DFT results

Formula & Case & Theory & Remark & Stress-free strain along c [%] & Relative change in lattice parameter perpendicular to c at zero stress [%] & Δa/a per unit doping concentration [Å^3] & Theoretical bandgap shift caused solely by the dopants' lattice strain [eV] \\
\hline
F-doped Zn$_{2}$SnO$_{4}$ (P$_{4122}$), 3.12% F_O, 1.5×10²¹ cm⁻³ & periodic array of neutral dopants, site beside 3 Zn and 1 Sn, at the undoped r2SCAN lattice, site symmetry 1 & r2SCAN & not checked against measurements; another form is close in energy, and other methods may prefer it & 0.490 & 0.328 & 2.48 & -0.051 \\